c-silicon, carbon at a substitutional site complexed with antimony at a substitutional site, net spin 0 μB at charge +1 and 1 μB at charge 0 | HISS + one-dimensional multiphonon theory with HSE06 coupling (remark: the pair isn't bound at some charges; the carrier changes its orbital on the way; such values missed their lab check badly, and real capture can be far faster) | direct multiphonon capture cross-section at 300 K (hole capture at charge 0): 8.8e-17 cm²
zinc blende gallium arsenide [F-43m, no. 216], antimony-for-gallium substitution, net spin 0 μB at charge +2 and 1 μB at charge +1 | HISS + one-dimensional multiphonon theory with HSE06 coupling (remark: from an extrapolated curve; other routes probably dominate; such values missed their lab check badly, and real capture can be far faster) | direct multiphonon capture cross-section at 300 K (electron capture at charge +2): 4.4e-18 cm²
wurtzite ZnO [P63mc], Ag on Zn's site next to a vacancy of O, net spin 0 μB at charge +1 and 1 μB at charge 0 | DD-r²SCAN + one-dimensional multiphonon theory with HSE06 coupling (remark: one charge is never the lowest (negative U); other routes probably dominate; such values missed their lab check badly, and real capture can be far faster) | direct multiphonon capture cross-section at 300 K (hole capture at charge 0): 2.3e-22 cm²
α-gallium nitride, indium-for-gallium substitution complexed with interstitial nitrogen, net spin 2 μB at charge +1 and 1 μB at charge 0, in a metastable form at charge 0 | HISS + one-dimensional multiphonon theory with HSE06 coupling (remark: the pair isn't bound at some charges; such values missed their lab check badly, and real capture can be far faster) | direct multiphonon capture cross-section at 300 K (hole capture at charge 0): 1.3e-21 cm²